Calculated properties

[LDA] ordered Hg0.6Zn0.4Se0.4Te0.6 in Imm2: formation energy from the elements = -0.3 eV/atom
[SevenNet-l3i5 (machine-learned potential)] KBa2SbO5 in Immm: formation energy from the elements = -2.1 eV/atom
[PBEsol] MnFeNiGa in F-43m: formation energy from the elements = -0.2 eV/atom
[PBEsol] TaW2N3 in P63mc: formation energy from the elements = -0.4 eV/atom
[PET-OMAD-S (machine-learned potential)] TiNb2B4 in Immm: formation energy from the elements = -1.0 eV/atom
[r2SCAN+rVV10] KTlGeCl6 in F-43m: formation energy from the elements = -1.4 eV/atom
[r2SCAN] LuCuOS in Cmme: formation energy from the elements = -2.2 eV/atom
[HSE06] dicobalt silicide (Co2Si) in P63/mmc: formation energy from the elements = 0.0 eV/atom [experimental value: Co2Si (Pnma): formation enthalpy -117.2 kJ/mol (298 K)]
[MACE-MPA-0 (machine-learned potential)] Ag2CdGeTe3Se in Cm: formation energy from the elements = -0.2 eV/atom
[LDA] V5Pb in Cmmm (remark: doubtful: it includes the strain energy of another functional's geometry): formation energy from the elements = 0.2 eV/atom
[BEEF-vdW] YAuGe in P63mc: formation energy from the elements = -0.8 eV/atom
[r2SCAN+D3(BJ)+SOC] Sc3Ru2In3 in P-62m: formation energy from the elements = -0.5 eV/atom
[r2SCAN-L] ordered HgSe0.8Te0.2 in R3m: formation energy from the elements = -0.2 eV/atom
[PBEsol] HfIr2Cu in I4/mmm: formation energy from the elements = -0.5 eV/atom
[HSE06] LaNiGa in P-6m2 (remark: doubtful: it includes the strain energy of another functional's geometry): formation energy from the elements = -0.5 eV/atom
[r2SCAN+D3(BJ)] Li2ThBr6 in P-31m: formation energy from the elements = -2.1 eV/atom